First-principles data

When TiW3CN3 (space group Pmm2) is calculated with GGA-PBEsol (remark: without LO-TO splitting), the highest-frequency Γ mode without LO–TO splitting is 690 cm^-1.
We ran rVV10 on AuS$_{2}$Cl (space group C222$_{1}$) and found that its atomic volume is 25.1 Å³/atom.